Computed values

Task: estimate the rVV10 result for a sheet of NpI3 [Cmcm] (2 layers).
Answer: ionization energy 5.1 eV

Q: What does WC give for a (110)-oriented V₄W₃Cr surface [P4/mmm] (6.4 Å thick film)?
A: The work function is 4.5 eV.

Q: What does r2SCAN+rVV10 give for a V_{O}⁰ center (4-fold site) in RbScS₂O₈ [P-3] (36 atoms per supercell, pure elements as reference)?
A: The formation energy is 2.7 eV.

Task: estimate the r2SCAN+D3(BJ)-ATM+SOC result for a (11-20)-oriented Ta₂AlC surface [R3m] (7.7 Å thick film).
Answer: density of states within about 0.2 eV of the Fermi level 0.501 states/eV per atom

Q: What does PBEsol give for a Liᵢ⁰ center in ScCr₂AlO₆ [R3] (calculated in a cell of 40 atoms)?
A: The net spin moment of the cell is 23 μB and the largest spin moment on one atom is 2.478 μB.

Task: estimate the r2SCAN result for K2IrO4 [C2/m].
Answer: net magnetic moment 0.1 μB/atom

Q: What does GW (G0W0@r2SCAN) give for lead(IV) sulfide (PbS₂) [Pnnm]?
A: The calculated band gap is 1.1 eV.

Q: What does HSEsol give for Y substituting for Sc (site 2 of 2) in Sc6PTe3Se2 [C2/m] (1 in 18)?
A: The density of states within about 0.4 eV of the Fermi level is 0.334 states/eV per atom.

Task: estimate the PBEsol result for LaPrAg₂O₅ [Cm].
Answer: net magnetic moment 0.1 μB/atom

Q: What does HSE06 give for a (010) film of MnFe3Co (about 8 Å thick (on the ordered crystal's own axes), with Ni for the outermost Mn)?
A: The net magnetic moment is 2.6 μB/atom.

Task: estimate the PBEsol result for CdSbSe₂I [C2/m] (remark: doubtful).
Answer: hole mass (harmonic mean over directions) 0.838 m_e

Task: estimate the r2SCAN result for Mo substituting for Zn in wurtzite ZnSe [P63mc] (1 in 18).
Answer: lattice constant a 4.012 Å, lattice constant c 6.572 Å, mean distance from the doped site to its 4 nearest neighbours 2.495 Å and change in volume per atom 0.646 %

Q: What does HSE06 give for a (11-20)-oriented ordered Mg₂PtIn₀.₅Al₀.₅ surface [P-6m2] (9.0 Å thick film) (remark: doubtful: it includes the strain energy of another functional's geometry)?
A: The surface energy is 1.1 J/m2.

Task: estimate the PET-OMat-S (machine-learned potential) result for Mn₅Te₆ [R-3].
Answer: bulk modulus 39 GPa

Task: estimate the EAM (force field) result for a (110)-oriented CoPt₈ surface [I4/mmm] (5.8 Å thick film).
Answer: surface energy 2.3 J/m2

Q: What does OFR2 give for a Sb_{Ir}⁰ center (next to 6 La and 3 Sb) in LaIrSb [P31m] (calculated in a cell of 27 atoms)?
A: The density of states within about 0.4 eV of the Fermi level is 0.476 states/eV per atom.

Q: What does PBEsol give for a Se_{C}⁰ center in a sheet of Ta₃CSe₃ (28 atoms per supercell, pure elements as reference)?
A: The formation energy is 3.0 eV.

Task: estimate the r2SCAN+SOC result for a Hg_{Cd} center (site 1 of 3) in Cd₃Zn₃Se₂Te₄ [P3m1] (1 of 12 replaced) (remark: doubtful: it includes the strain energy of another functional's geometry).
Answer: substitution energy 0.8 eV

Q: What does HSE06 give for the (100) surface of Ag2ZnSiO4 [I-4] (4.9 Å film)?
A: The ionization energy is 6.3 eV.

Q: What does HSE06 give for an O_{N} center in manganese gallium nitride (Mn₃GaN) [R-3m] (1 of 7 replaced)?
A: The net spin moment of the cell is 65.33 μB and the largest spin moment on one atom is 2.977 μB.

Q: What does r2SCAN give for a V_{Ni}⁰ center in CrNiGe [Cmcm] (calculated in a cell of 24 atoms)?
A: The density of states within about 0.4 eV of the Fermi level is 0.471 states/eV per atom, the net spin moment of the cell is 0.002 μB and the largest spin moment on one atom is 3.147 μB.

Q: What does HSE06 give for ordered Mg₀.₂₅Hg₀.₂₅Zn₀.₂₅Cd₀.₂₅S [Pm]?
A: The mean distance from Zn to its 4 nearest neighbours is 2.381 Å and the mean distance from Cd to its 4 nearest neighbours is 2.550 Å.

Q: What does r2SCAN give for a Vac_{V}⁰ center (next to 6 O) in MgV₃O₄F₄ [Pm] (calculated in a cell of 24 atoms)?
A: The reflectance at 589 nm is 5.968 %, the refractive index at 589 nm is 1.560, the extinction coefficient at 589 nm is 0.287, the refractive index at 193 nm is 1.818 and the extinction coefficient at 193 nm is 0.773.

Task: estimate the r2SCAN+SOC result for VZnCd₂Ga₃ [C2/m].
Answer: density of states within about 0.4 eV of the Fermi level 0.346 states/eV per atom

Q: What does r2SCAN give for a V_{U}⁰ center in U₂W [I4/mmm] (calculated in a cell of 27 atoms)?
A: The mean outward shift of the defect site's first shell of neighbours is -0.037 Å and the largest shift of a host atom is 0.093 Å.

Q: What does HISS give for a (11-20)-oriented Mg₂YPd₄Al surface [R-3m] (11.3 Å thick film)?
A: The density of states within about 0.2 eV of the Fermi level is 0.382 states/eV per atom.

Task: estimate the r2SCAN result for a Pd_{Ni} center (9-fold site) in Hf₂TiPt₂Ni₂As₄ [Pm] (1 of 6 replaced).
Answer: substitution energy 0.2 eV

Task: estimate the mBEEF result for CsYZnTe3 [Cmcm].
Answer: calculated widest gap near the Fermi level 1.922 eV and calculated gap between filled and empty levels 1.922 eV

Q: What does BEEF-vdW give for a V_{Sb}⁰ center in TiMn₂Sb [Fm-3m] (32 atoms per supercell, pure elements as reference) (remark: doubtful: it includes the strain energy of another functional's geometry)?
A: The formation energy is 2.1 eV.

Task: estimate the PET-OMat-S (machine-learned potential) result for a V_{Zr}⁰ center (site 2 of 3) in Zr₅S₈ [R-3m] (Zr-rich limit, 26-atom supercell).
Answer: formation energy 2.5 eV

Task: estimate the BEEF-vdW result for an As_{Si} center (site 1 of 3) in ZrTi₂Pt₃Si₃ [P3m1] (1 of 12 replaced).
Answer: substitution energy 0.9 eV

Q: What does PBEsol give for a neutral Zn vacancy in Mg2ZnO3 [P-3m1] (24-atom cell)?
A: The calculated widest gap near the Fermi level is 3.393 eV and the calculated gap between filled and empty levels is 0.000 eV.